amorphous Ga2O3 (a-Ga2O3), O atom (bonded to 3 Ga; 2.92 Å from the defect) at an O vacancy (charge 0; the missing O was bonded to 3 Ga; nearest metals Ga at 1.2 Å, Ga at 1.9 Å, Ga at 2.5 Å, Ga at 3.3 Å and Ga at 3.4 Å) by LAK on r2SCAN geometries (remark: such values missed their lab check; a learned potential made the glass; includes a lasting rearrangement of the glass) → ¹⁷O QCC (C_Q) 5.16 MHz
a-GaZnO (Ga:Zn = 1:5), O atom (bonded to 4 Zn; 2.92 Å from the defect) at interstitial H (charge -1; as H on metal; nearest metals Zn at 1.7 Å, Zn at 2.0 Å, Zn at 2.2 Å, Zn at 3.0 Å and Ga at 3.2 Å) by LAK on r2SCAN geometries (remark: such values missed their lab check; a learned potential made the glass; usually not the lowest form at this charge) → ¹⁷O QCC (C_Q) 1.43 MHz
underdense amorphous InGaZnO4 of density 5.24 g/cm³, O atom (bonded to 2 In and 1 Zn; 3.81 Å from the defect) at an O vacancy holding one H (charge -1; as H on metal; the missing O was bonded to 2 In, 1 Ga and 1 Zn; nearest metals Zn at 1.8 Å, Ga at 1.9 Å, In at 2.0 Å, In at 2.6 Å and In at 3.8 Å) by LAK on r2SCAN geometries (remark: such values missed their lab check; a learned potential made the glass; it may ionize in a larger cell; metals trap two of the electrons, and in HSE06 such forms are almost never as stable as charge +1) → ¹⁷O QCC (C_Q) 4.62 MHz
amorphous indium gallium zinc oxide with an atomic ratio of In:Ga:Zn = 2:1:1, O atom (bonded to 2 In, 1 Ga and 1 Zn; 2.53 Å from the defect) at an O vacancy (charge 0; the missing O was bonded to 3 In and 1 Ga; nearest metals In at 1.5 Å, In at 1.9 Å, Ga at 2.4 Å, In at 2.8 Å and Zn at 3.2 Å) by r2SCAN (remark: such values missed their lab check; a learned potential made the glass; includes a lasting rearrangement of the glass) → ¹⁷O QCC (C_Q) -2.84 MHz, electric field gradient asymmetry parameter 0.64
amorphous indium gallium zinc oxide with an atomic ratio of In:Ga:Zn = 3:1:2, O atom (bonded to 3 In and 1 Zn; 3.07 Å from the defect) (the 2nd highest in coupling of 3 such) at interstitial H (charge -1; as a hydroxyl; nearest metals Zn at 2.3 Å, Zn at 2.5 Å, In at 2.6 Å, In at 2.6 Å and In at 2.9 Å) by r2SCAN (remark: such values missed their lab check; a learned potential made the glass; it may ionize in a larger cell; metals trap two of the electrons, and in HSE06 such forms are almost never as stable as charge +1) → ¹⁷O QCC (C_Q) 2.16 MHz, electric field gradient asymmetry parameter 0.84
a-GaZnO (Ga:Zn = 1:2), O atom (bonded to 4 Zn; 3.01 Å from the defect) at an O vacancy (charge +2; the missing O was bonded to 4 Zn; nearest metals Zn at 2.1 Å, Zn at 2.4 Å, Zn at 2.5 Å, Zn at 2.9 Å and Ga at 3.0 Å) by HSE06 on r2SCAN geometries (remark: such values missed their lab check; a learned potential made the glass; includes a lasting rearrangement of the glass) → ¹⁷O QCC (C_Q) 3.13 MHz
a-InZnO (In:Zn = 1:3), O atom (bonded to 2 In and 2 Zn; 2.47 Å from the defect) at an O vacancy holding two H (charge 0; as two H on metals; the missing O was bonded to 3 In and 1 Zn; nearest metals In at 2.1 Å, Zn at 2.1 Å, In at 2.2 Å, In at 2.6 Å and Zn at 2.9 Å) by r2SCAN (remark: such values missed their lab check; a learned potential made the glass) → ¹⁷O QCC (C_Q) 2.96 MHz, electric field gradient asymmetry parameter 0.76
amorphous indium gallium zinc oxide with an atomic ratio of In:Ga:Zn = 4:1:1, O atom (bonded to 2 In and 1 Ga at 1.83 to 2.16 Å), pristine structure from quench run 3 by r2SCAN with semicore states (remark: such values missed their lab check; a learned potential made the glass) → ¹⁷O QCC (C_Q) 4.39 MHz
amorphous indium gallium zinc oxide with an atomic ratio of In:Ga:Zn = 10:1:1, O atom (of a hydroxyl; neighbours In at 2.24 Å (which has 5 O), In at 2.29 Å (6 O), In at 2.34 Å (6 O); H at 0.974 Å; 0.97 Å from the defect) at interstitial H (charge +1; as a hydroxyl; nearest metals In at 2.6 Å, In at 2.7 Å, In at 2.8 Å, Ga at 3.0 Å and In at 3.2 Å) by LAK on r2SCAN geometries (remark: such values missed their lab check; a learned potential made the glass) → ¹⁷O QCC (C_Q) -6.30 MHz, electric field gradient asymmetry parameter 0.41
a-GaZnO (Ga:Zn = 2:1), O atom (bonded to 1 Ga and 2 Zn; 3.62 Å from the defect) at interstitial H (charge -1; as H on metal; nearest metals Ga at 1.7 Å, Ga at 1.8 Å, Ga at 3.2 Å, Ga at 3.3 Å and Ga at 3.6 Å) by HSE06 on r2SCAN geometries (remark: such values missed their lab check; a learned potential made the glass; usually not the lowest form at this charge; includes a lasting rearrangement of the glass) → ¹⁷O QCC (C_Q) 5.07 MHz
amorphous indium gallium zinc oxide with an atomic ratio of In:Ga:Zn = 4:2:3, O atom (bonded to 2 In, 1 Ga and 1 Zn; 2.77 Å from the defect) at an O vacancy (charge 0; the missing O was bonded to 3 In and 1 Zn; nearest metals In at 1.9 Å, In at 2.2 Å, Zn at 2.3 Å, In at 2.3 Å and Zn at 3.2 Å) by LAK on r2SCAN geometries (remark: such values missed their lab check; a learned potential made the glass; it may ionize in a larger cell) → ¹⁷O QCC (C_Q) 1.94 MHz
a-GaZnO (Ga:Zn = 1:1), O atom (bonded to 4 Zn at 1.94 to 2.04 Å), pristine structure from quench run 1 by r2SCAN (remark: such values missed their lab check; a learned potential made the glass; the sign means little, as η is near 1) → ¹⁷O QCC (C_Q) 1.50 MHz, electric field gradient asymmetry parameter 0.93